DFT results

compound & space group & case & theory & calculated band gap [eV] \\
\hline
FePbGe & Ima2 & on the lattice of FeSnPb & PBEsol+DMFT & 0.0 \\
Bi2TeO6 & Cmce & - & DFT (PBEsol) & 1.3 \\
VIrGe & P-42m & on the lattice of TaIrGe & BLYP & 0.0 \\
Fe3N2 & R-3c & - & MS-PBEl & 0.0 \\